Formula & Space group & Case & Theory & Remark & Result \\
\hline
amorphous SiO2 surface with 1.4 free OH/nm² & - & etch step (*O)3Si(OH) + H2O(g) + H2O(g) → (*O)2Si(OH)2 + *OH + H2O(g) (H2O breaking the Si-O back bond, with a second H2O as the proton's relay), four-coordinate Si site, Si-O = 1.62/1.64/1.64/1.66 Å in the initial state, 1.66 Å bond dissociates, 1.45 nm² periodic cell & transition-state theory on HSE06-D3(BJ)//r2SCAN+rVV10 & r2SCAN+rVV10 missed its lab check on barriers; a higher saddle may lie on the way; one patch of a glass that a learned potential made; one site of one small amorphous model; the barrier may be largely the molecule's release from another site; the surface is metastable, as it has a lower form & common logarithm of the rate coefficient in s⁻¹ for crossing the barrier from the adsorbed state at 25 °C -13.4; common logarithm of the rate coefficient in s⁻¹ for crossing the barrier from the adsorbed state at 250 °C -2.0; common logarithm of the rate coefficient in s⁻¹ for crossing the barrier from the adsorbed state at 600 °C 4.1 \\
one F atom on a free-standing trigonal prismatic (1H) WSe2 monolayer with one top-plane Se atom removed & - & - & transition-state theory on rev-vdW-DF2 on r2SCAN+rVV10 geometries & not checked against measurements; bonds of the sheet break open; the atom probably desorbs more easily than it passes; rough, by a factor of ten or more; no tunnelling & log10 of the barrier-crossing rate through the sheet in s⁻¹, guest landed from above, 25 °C -67.4; log10 of the barrier-crossing rate through the sheet in s⁻¹, guest landed from above, 400 °C -22.8 \\
reaction Al(CH3)2Cl* → Al(CH3)2* + Cl* on Al-terminated RuAl(100) precovered with 2.5 Me-amd per nm² & - & 1.61 nm² cell, Me-amd: N,N'-dimethylacetamidinate & rev-vdW-DF2 & this method missed its lab check on clean surfaces' barriers; the saddle has no imaginary mode on a rigid slab; the layer rearranges into a higher form than its reference, and a lower one may exist; the clean surface's cell may differ in width & transition-state energy relative to that on the clean surface, both referenced to the gas phase 0.18 eV \\
clean Si(111) 2×2, adatom/rest-atom reconstructed & - & surface Si atom (bonded to 3 Si, and to Al of the adsorbate; 1.0 Å below the adsorbate-free surface's top heavy atom; one of 2 alike) beside reacted AlMe3 (split into C2H6Al (on Si) and CH3 (on Si)), surface coverage 0.65 nm⁻² & HSE06 ΔSCF on r2SCAN+rVV10 geometries & its lab check passed, but had no case like this; the real surface's full reconstruction is left out; other products may be lower & E_B(Si 2p3/2) (adsorbate-free surface E_vac = 0, calibrated to one experimental line) 103.44 eV; ΔBE(Si 2p3/2) vs. the substrate peak -0.67 eV \\
the reaction SiH4* → SiH3* + H* on Ru/Si-terminated CsCl-type RuSi(110) precovered with 16.5 Ru per nm² & - & 0.97 nm² cell & r2SCAN+rVV10//rev-vdW-DF2 & the same calculation in rev-vdW-DF2 missed its lab check on clean surfaces' barriers; may include the slab's own magnetism; the program warned about an electronic state; no saddle, as the path falls straight to the products; a reactant or product has no intact minimum; further bonds break past the saddle & energy of the highest point on the proposed path relative to the gas-phase reactant -3.33 eV \\
clean Rh(111) & - & band of the antisymmetric deformation of CH3 bonded to two Rh (mixed with the umbrella of CH3 bonded to two Rh; the higher in wavenumber of 2 such; one mode per cell) at the reacting site after the step AlMe3 → AlMe2* + Me*, supercell cross-section 1.0 nm² & rev-vdW-DF2 & not checked against measurements; the product may have lower forms & infrared intensity per cell for polarization perpendicular to the surface 0.2 km/mol \\
aqueous cleavage of the Al-O bond of [AlF2(H2O)3-OH2]⁺ by water & - & water exchange in pure water, 3 additional explicit water molecules & LC-ωPBE-D3(BJ)/SMD//B3LYP-D4 & this method missed its lab check & relative Gibbs energy of the pre-reactive complex (25 °C, separated reactants as zero) -8.5 kJ/mol \\
added carbon atom in amorphous Ti47N33O20 & - & in one cell, at the highest saddle of the easiest endless path, with nearby atoms N 1.89, Ti 2.02, N 2.04, Ti 2.08, Ti 2.16, Ti 2.22, Ti 2.58 Å away, without zero-point energy & DFT-r2SCAN & not checked against measurements; a site's energy may be too low, if the glass itself settled; a most stable site has a host atom moved to another place, and a lower one may have been missed; an unconverged hop may be higher; for H in metallic glasses such barriers are mostly above the measured ones; a learned potential made the glass & E_a,diff 5.04 eV \\
In-Ga-Zn oxide (amorphous, 1:2:1 metal atomic ratio) & - & O atom (bonded to 3 In and 1 Zn; 3.72 Å from the defect) at an O vacancy holding one H (charge -1; as H on metal; the missing O was bonded to 1 In and 2 Zn; nearest metals Zn at 1.7 Å, Zn at 1.9 Å, In at 2.3 Å, Ga at 3.3 Å and Ga at 3.7 Å) & DFT-r2SCAN & such values missed their lab check; a learned potential made the glass; metals trap two of the electrons, and in HSE06 such forms are almost never as stable as charge +1 & nuclear quadrupole coupling constant C_Q of ¹⁷O -2.06 MHz; asymmetry η_Q of the quadrupole coupling tensor 0.60 \\
monoclinic ZrO2 & - & defect pair of substitutional Sr on the Zr site and substitutional Nb on the Zr site, charge -2, spin 1/2, about C1 symmetry, nucleus: Nb with 7 O at 1.94 to 2.29 Å, part of the defect and with the most spin & PBEsol on HSE06 geometries & transition-metal guests' couplings missed their lab check; the orbital term is left out, and may be large & anisotropic hyperfine constant b of ⁹³Nb (A∥ = a + 2b) -84.9 MHz \\
C & Fd-3m & C interstitial at the interstitial-type Frank partial dislocation, Burgers vector 1/3⟨111⟩, line along ⟨110⟩, fault plane (111), core structure: 5/7 ring, with every atom fourfold, one defect per 10.1 Å of line & DFT-r2SCAN & this method missed its lab check in Si & binding energy to the dislocation (positive = attractive) at a Fermi level 0.14 eV above the VBM 8.17 eV; binding energy to the dislocation (positive = attractive) at a Fermi level 3.3 eV above the VBM 8.30 eV \\
(01-12) surface of InF3 & - & ligand transfer F* + SiCl4 → Cl* + SiFCl3, which hands Cl to a top In atom (originally bonded to 6 F; already with 1 Cl in place of as many F), 1.17 nm^2 surface supercell & HSE06-D3(BJ)//r2SCAN+rVV10 & r2SCAN+rVV10 missed its lab check on barriers; a lower path may exist & activation barrier relative to the adsorbed state 0.70 eV; TS energy relative to separated reactants 0.21 eV \\
cleavage of the Si–N bond of the silicon nitride cluster model SiF3-N(SiH3)2 by H3PO4 in aqueous solution & - & 1 M etchant, 2 more waters treated explicitly, associative channel & ωB97M-V/SMD//B3LYP-D4 & this method missed its lab check; ωB97M-V's Si-N barriers are far below those from measured etch rates & ΔG‡ at 25 °C (maximum rise in G from the reactants or any prior minimum) 37.0 kJ/mol; log10 of the per-bond transition state theory rate in s⁻¹ at 25 °C in 1 M etchant 6.3; log_10 of the per-bond second-order Eyring rate constant (M⁻¹ s⁻¹) at 25 °C in the dilute limit 6.3 \\
aqueous oxidation of the Si-H bond of Si(CH3)3-H (a cluster model of hydrogen-rich SiC or SiCO) by peracetic acid & - & etchant conc. 1 M, single-step oxidation, 3 added explicit H₂O & r2SCAN-D4/SMD//B3LYP-D4 & this method missed its lab check; B3LYP-D4 and ωB97M-V disagree, so the saddle may be misplaced & ΔG‡ at 25 °C (maximum rise in G from the reactants or any prior minimum) 66.8 kJ/mol; log10 of the per-bond transition state theory rate in s⁻¹ at 25 °C in 1 M etchant 1.1 \\
nitrogen dangling bond (backed by two gallium atoms and one aluminum atom) with added fluorine near the interface of Al0.25Ga0.75N(0001) with Al2O3 & - & 1.3 Å from the Al2O3/N-face Al0.25Ga0.75N(000-1) interface (interface 2), on the Al0.25Ga0.75N side & DFT-r2SCAN & one site in one model; the site was built around H, so may be tight; a lower structure may be missing; not checked against measurements & binding energy of F relative to a free F atom (positive if bound), charge state 0 before and after binding 2.49 eV; E_b vs. free F atom (E_F = E_V of Al0.25Ga0.75N, positive when bound) 2.49 eV \\
HCl-induced splitting of Hf(OH)F2-OHf(OH)3 (HfO2 model cluster) at its Hf–O bond under aqueous conditions & - & reactants plus 3 explicit H2O, preformed etchant complex conc. 1 M, incoming group attaches to the metal first & PBE0-D3(BJ)/SMD//B3LYP-D4 & this method missed its lab check; includes the metal's uptake of water; the metal may hold too few waters; forms with a further bridge, which can be much lower, were left out & relative Gibbs energy of the pre-reactive complex (25 °C, separated reactants as zero) -100.1 kJ/mol; relative Gibbs energy of TS1 (Hf-Cl formation, 25 °C, separated reactants taken as zero) -78.3 kJ/mol; G(intermediate) − G(separated reactants) at 25 °C (bond intact, new non-aqua ligand on the metal) -127.1 kJ/mol; G_rel(TS2) at 25 °C (Hf–O bond rupture, isolated reactants = 0) -66.0 kJ/mol; Gibbs free energy of the product complex relative to the separated reactants at 25 °C -88.1 kJ/mol \\
amorphous In-Ga-Zn oxide (In:Ga:Zn = 3:1:1) & - & O atom (bonded to 2 In and 2 Zn; to 3 In and 1 Zn without the defect; 3.79 Å from the defect) at an O vacancy (charge +2; the missing O was bonded to 3 In; nearest metals In at 2.4 Å, In at 2.5 Å, In at 3.0 Å, Zn at 3.1 Å and In at 3.2 Å) & DFT-r2SCAN & such values missed their lab check; a learned potential made the glass & nuclear quadrupole coupling constant C_Q of ¹⁷O 1.92 MHz; asymmetry η_Q of the quadrupole coupling tensor 0.35 \\
Ni(acac)2(g) + HCOOH(g) → Ni(HCOO)(acac)(g) + Hacac(g) & - & Hacac: acetylacetone (enol), acac: acetylacetonate & PBE0-D3(BJ)//ωB97X-D3(BJ) (ωB97X-V for some structures) & the same calculation in ωB97M-V missed its lab check on activation energies; the saddle lies below the separated products; a ground state's spin is unsure & enthalpy barrier at 298 K with respect to the free reactants on the triplet potential energy surface 1.9 kJ/mol \\
Sn at the Σ5 (001) twist boundary in face-centred cubic Ir & - & one impurity atom per 0.74 nm² & RPBE & only its sign in r2SCAN was checked against measurements & change in Griffith work of interfacial separation per solute atom (Rice-Wang, negative if embrittling), solute at the energetically preferred site on either fracture surface -1.98 eV \\
In-Ga-Zn oxide (amorphous, 1:1:4 metal atomic ratio) & - & O atom (of a hydroxyl; neighbours Ga at 1.92 Å (which has 5 O), Zn at 2.00 Å (4 O), In at 2.35 Å (6 O); H at 1.008 Å; 1.01 Å from the defect) at interstitial H (charge +1; as a hydroxyl; nearest metals Zn at 2.4 Å, Ga at 2.4 Å, Zn at 2.6 Å, In at 2.7 Å and Ga at 2.8 Å), 1 eV broadening, energies calibrated against the measured ZnO peak & r2SCAN with half a core hole & not checked against measurements; a learned potential made the glass; includes a lasting rearrangement of the glass & peak absorption cross section at the oxygen K edge (1st peak out of 3) 0.88 Mb; maximum cross-section σ_max of O K-edge absorption peak 2 of 3 1.98 Mb; O K-edge XANES intensity at the top of peak 3 of 3 (as a cross section) 0.49 Mb \\
niobium (110) surface, bare before adsorption, with 4.3 × 10¹⁴ O atoms/cm² adsorbed & - & reaction H2O(g) → O(surface) + H2(g), 0.92 nm^2 surface supercell & RPBE//r2SCAN+rVV10 & r2SCAN+rVV10 missed its lab check & mean energy of reaction for building up this coverage from zero -2.15 eV \\
TiSi2 & Cmcm & vacancy-assisted vanadium migration, on the Ti site, paired with a V_Ti, axes a < c < b & DFT-r2SCAN & not checked against measurements; an upper bound; activation energies built on it missed their lab check & E_m along [001] 4.98 eV; upper estimate of the hopping barrier for two-dimensional migration within the (010) plane 5.53 eV; upper bound on the migration barrier for three-dimensional diffusion 6.56 eV; highest saddle-point energy for solute jumps, relative to the most stable solute–vacancy pair 4.67 eV \\
Mn in place of one Mo atom 5.2 Å below the Mo(111) surface & - & - & r2SCAN+rVV10 on rescaled rev-vdW-DF2 geometries & the same calculation in rev-vdW-DF2 missed its lab check on pure metals & energy change on replacing one Mo with Mn (free-atom Mn and solid Mo references) -2.79 eV \\
zinc blende ZnS & F-43m & Zn-vacancy-assisted migration of Zn-site Cd, path: the lowest for long-range travel, charge -2 & DFT-HSE06 & not checked against measurements & activation barrier for hopping 1.39 eV \\